wurtzite aluminum nitride (P6<sub>3</sub>mc), carbon-on-aluminum substitution (C<sub>Al</sub>), net spin 1 μB at charge 0 and 0 μB at charge -1 | HISS (remark: such values missed their lab check) | free-to-bound emission linewidth at 0 K (hole capture in charge state -1) 0.88 eV
rutile tin dioxide, nickel-on-tin substitution (Ni<sub>Sn</sub>), net spin 3 μB at charge -1 and 2 μB at charge -2 | DFT-r2SCAN (remark: the spin is unsure; such values missed their lab check) | free-to-bound emission linewidth at 0 K (hole capture in charge state -2) 0.48 eV
m-hafnium oxide, interstitial tungsten atom (W<sub>i</sub>), net spin 1 μB at charge -3 and 0 μB at charge -4 | HISS (remark: one charge is never the lowest (negative U); the host also self-traps holes; such values missed their lab check) | free-to-bound emission linewidth at 0 K (hole capture in charge state -4) 0.38 eV
4H-SiC (P63mc), C on Si's site next to a vacancy of Si, on the hexagonal site of Si and the quasi-cubic site of Si, net spin 2 μB at charge -2 and 1 μB at charge -3 | DFT-r2SCAN (remark: the spin is unsure; such values missed their lab check) | free-to-bound emission linewidth at 0 K (hole capture in charge state -3) 0.33 eV